| Crystal | Space group | Case | Method | Remark | Result | expt. |
|---|---|---|---|---|---|---|
| ZnPdMg4 | C2/m | (100) face, thickness t = 20.1 Å | DFT (PBEsol) | - | density of states N(E) averaged over approximately EF ± 0.2 eV 0.334 states/eV per atom | - |
| AlGaB2N4 | Amm2 | neutral N monovacancy (VN) (next to 2 Al and 2 B), cell size N_atoms = 32 | DFT-LDA | - | total spin moment ms of the cell 0.992 μ_B; maximum local spin moment 0.059 μ_B | - |
| L12 CuAu3 | - | (111) face, thickness t = 11.5 Å | PBE+D3 | doubtful: the k-mesh, or the interpolation on it, may be too coarse | density of states N(E) averaged over approximately EF ± 0.2 eV 0.411 states/eV per atom | - |
| YLaO3 | R32 | (10-10) face, thickness t = 5.2 Å | r2SCAN+D3(BJ)-ATM | - | calculated smallest direct gap 2.707 eV | - |
| AlInSc2O6 | R3 | neutral H interstitial (H_i), 40-atom supercell, elemental reference states | DFT (r2SCAN) | - | formation enthalpy 2.71 eV | - |
| Mn2SSe | R-3m | neutral Se-on-Mn antisite (SeMn), 28-atom supercell, elemental reference states | LAK | doubtful: it includes the strain energy of another functional's geometry | formation enthalpy 6.76 eV | - |
| Sn3PbSe4 | Pm-3m | - | DFT (PBEsol) | - | incompressibility 57 GPa | - |
| rock-salt VC | Fm-3m | P substituting for C, 1 in 16 | optB88-vdW | - | density of states N(E) averaged over approximately EF ± 0.4 eV 0.530 states/eV per atom | - |
| high-temperature clinoenstatite (MgSiO3) | C2/c | (001) face, thickness t = 7.4 Å | HSE06@PBE | - | VBM depth below vacuum 7.23 eV | - |
| MgCaH4 | P2_1/m | (100) face, thickness t = 11.5 Å | r2SCAN+D4 | - | EA 3.05 eV | - |
| MgH2MoO5 | P-1 | neutral Mg vacancy, 36-atom cell | HSE06@PBE | - | calculated widest band gap in the vicinity of the Fermi level 5.323 eV; calculated energy gap between occupied and unoccupied states 5.323 eV | - |
| Be4HfTi3Si4 | P2/m | neutral C interstitial, 24-atom cell, from the pure elements | MACE-MPA-0 (machine-learned potential) | - | formation enthalpy 1.00 eV | - |
| InSc3YN5 | Imm2 | (010) face, thickness t = 4.6 Å | DFT (PBE) | - | VBM depth below vacuum 3.68 eV | - |
| Pb2SSe | P3m1 | (11-20) face, thickness t = 10.1 Å | DFT (r2SCAN) | - | VBM depth below vacuum 4.51 eV | - |
| Sn8AuPd | - | thin (010)-oriented layer, thickness: approx. 12 Å, indexing: ordered cell, substitution: Ge for outermost Sn | DFT (PBE) | - | mean nearest-neighbor separation 2.751 Å; out-of-plane distance between the outermost atoms 8.307 Å; first-neighbor distance from a substitutional site to the film's host atoms 2.627 Å | - |
| In3Ni2 | P-3m1 | - | DFT-LDA | - | density of states N(E) averaged over approximately EF ± 0.2 eV 0.323 states/eV per atom | - |
| Rb2SiF6 | Fm-3m | (110) surface, 9.1 Å film | optB88-vdW | doubtful: it includes the strain energy of another functional's geometry | surface energy 0.36 J m-2 | - |
| VAlO3 | R-3 | (0001) surface, 4.5 Å film | DFT (PBEsol) | - | mean nearest-neighbor separation 1.819 Å; slab thickness between the outermost nuclei 3.209 Å; minimum atomic pair distance r_min 1.800 Å | - |
| Ni9PtCo2 | P-3m1 | - | DFT (PBE) | - | magnetization M 0.79 Bohr magnetons per atom | - |
| RuGe2 | - | thin (111)-oriented layer, thickness t ≈ 14 Å | DFT-LDA | - | vacuum work function 4.87 eV | - |
| Sc2VN3 | P-3m1 | - | DFT-LDA | - | elastic tensor component C33 535.8 GPa; elastic tensor component C44 209.8 GPa; Poisson's ratio (Hill) 0.212; longitudinal wave speed cL in a polycrystal 10.20 km/s; transverse sound velocity vt of the polycrystalline aggregate 6.169 km/s; Debye temperature from elastic constants 948.8 K | - |
| Ga2SeS | R3m | nanosheet, number of layers: 1 | RPBE+D3(BJ) | - | calculated energy gap 2.28 eV | - |
| PtPdS2 | Pmm2 | - | PET-OMAD-S (machine-learned potential) | - | V/N 18.3 A^3/atom | - |
| SiSn | R-3m | Al substitutional on Sn (AlSn), 25% Al-doped | DFT (PBEsol) | - | density of states N(E) averaged over approximately EF ± 0.4 eV 0.258 states/eV per atom | - |
| 4H-ZnSe | P63mc | (10-10) surface, 6.9 Å film | HSE06@PBE | - | EA 3.72 eV | ZnSe (cubic, F-43m): electron affinity 4.09 eV |
| MoAl5 | P6322 | neutral Al vacancy (site 2 of 3), 48-atom cell, Al-rich | revTPSS | doubtful: it includes the strain energy of another functional's geometry | formation enthalpy 2.19 eV | - |
| BaSrZrTiO6 | F-43m | - | DFT (PBEsol) | - | ω_max(Γ) of the simulation cell 808.1 cm^-1; G_VRH 100.0 GPa; modulus of elasticity (Hill average) 251.8 GPa; Poisson's ratio (Hill) 0.258; longitudinal wave speed cL in a polycrystal 7.281 km/s; transverse sound velocity vt of the polycrystalline aggregate 4.157 km/s | - |
| wurtzite CuI | P63mc | (10-10) surface, 3.6 Å film | DFT (PBEsol) | - | EA 2.80 eV | CuI (F-43m): electron affinity 3 eV |
| alpha-NaS | P-62m | (10-10) face, thickness t = 4.4 Å | DFT (PBEsol) | - | mean nearest-neighbor separation 2.419 Å; slab thickness between the outermost nuclei 2.391 Å; minimum atomic pair distance r_min 2.141 Å | - |
| Co5Ru | C2/m | (100) face, thickness t = 18.3 Å | DFT (PBEsol) | - | vacuum work function 5.10 eV | - |
| In4NAs3 | R3m | (11-20) face, thickness t = 4.1 Å | DFT (PBEsol) | - | VBM depth below vacuum 5.18 eV | - |
| Hf4Zr4C3N5 | P1 | neutral Hf vacancy (site 4 of 4), 32-atom cell, from the pure elements | DFT (PBE) | doubtful: it includes the strain energy of another functional's geometry | formation enthalpy 5.49 eV | - |